SiO2(101) (α-cristobalite, 4.9 single silanols/nm²), band of the Si-O stretch of O bonded to Ru and Si (mixed with the bend of CH bonded to two C and Ru; C-C stretch of CH bonded to two C and Ru; 2 modes per cell) at the reacting site before the step O-Ru(C5H5)* + H2O → O-Ru(OH)* + CpH (earlier: RuCp2 binds at O-H and loses Cp as CpH), in-plane cell area of 1.6 nm² by PBEsol (remark: not checked against measurements) -> IR intensity per cell with the field normal to the surface 160 km/mol